First-principles data

Task: estimate the r2SCAN+rVV10 result for the reaction Hf(NMe2)* + F* + HNMe2(g) → Hf(NMe2)2* + HF(g) at a top Hf atom (originally bonded to 6 F) on a-HfOF2 (cell area 1.39 nm²) (remark: not checked against measurements; one site of one small amorphous model).
Answer: reaction energy of the ligand's uptake 0.60 eV

Task: estimate the ωB97M-V//r2SCAN+rVV10 result for the reaction Si(hfac)2* + Hhfac(g) → Si(hfac)3* + H* (on O) at a top Si atom (originally bonded to 4 O) on a-SiO2, 1.4 free OH per square nanometre (cell area 1.45 nm²) (remark: not checked against measurements; a state is an ion pair, not a neutral adsorbed molecule; a state may be metastable; another Si also takes a fifth neighbour, which the equation doesn't show; crowded by its periodic images; one patch of a glass that a learned potential made; the site is in a strained three-membered ring; the surface is metastable, as it has a lower form).
Answer: reaction energy of the ligand's uptake -0.80 eV